barium chromate(V) [R-3m, no. 166] by r2SCAN+rVV10 => shear modulus 37 GPa, Young's modulus 98 GPa
(221) Nb3Ir surface [Pm-3n, no. 223] by r2SCAN+rVV10 => surface energy 3.23 J/m²
La31Bi [Pm-3m, no. 221], compare: elements by DFT (LDA) => calculated band gap in LDA 0.00 eV
perovskite HoGaO3 by hybrid DFT (HSE06) (remark: 4f levels left out) => calculated band gap 5.81 eV
diindium pentatelluride [C2/m, no. 12] by r2SCAN+rVV10 => formation energy -0.30 eV per atom [experiment: In2Te5 (phase not stated): formation enthalpy -191.7 kJ/mol]
ZrSnO3 [R-3, no. 148] by HSE06+D3 => calculated band gap 2.82 eV
ordered Al2CSe0.5S0.5 [P3m1, no. 156] by hybrid DFT (HSE06) => formation energy -0.62 eV per atom
C6Te2F12 [P21/c] by DFT (r2SCAN) => density 3.08 g/cm³, energy above competing phases 318 meV/atom, cohesive energy 4.34 eV/atom
TaNb4C4 [I4/m], dilute As solute by DFT (r2SCAN) => heat of solution of As on C's site 2.43 eV, heat of solution of As on C's site at saturation 3.46 eV, change of volume by one atom of As on C's site 13.1 Å³
La5GeSe4 [I4/m] by DFT (r2SCAN) => elongation of the equilibrium shape 1, flatness of the equilibrium shape 1.014, mean surface energy of the equilibrium shape 0.62 J/m², formation energy of a 5 nm particle -1.902 eV per atom, sphericity of the equilibrium shape 0.82
Sr2MgGa3 [Cm, no. 8] by DFT (r2SCAN) => net magnetic moment 0.00 μB per atom
iridium ditelluride [C2/m, no. 12] by DFT (r2SCAN) => shear modulus 53 GPa, Young's modulus 134 GPa
Mg16Ge7Si8CN32 [Cm, no. 8] by r2SCANh => calculated band gap 3.77 eV
Mg16Ag40Sn8F [Cm, no. 8], spin polarisation off by DFT (r2SCAN) => formation energy -0.14 eV per atom
Ca3LaO4 [C2/m, no. 12] by DFT (r2SCAN) => bulk modulus 116 GPa
(111) Ba2CaMoO6 surface [Fm-3m, no. 225] by DFT (r2SCAN) => surface energy 1.14 J/m²